BLYP run on FeVNb (Imma, #74), biaxial ε∥ = -2.4%, (010) plane finished: density of states within about 0.2 eV of the Fermi level = 1.211 states/eV per atom